First-principles data

CsAgAsCl6 (C2, monoclinic), [001] axis strained uniaxially by -0.5% by HSE -> calculated band gap 0.0 eV
V4GaSnC2 (P-6m2, hexagonal) by r²SCAN -> formation energy -0.5 eV/atom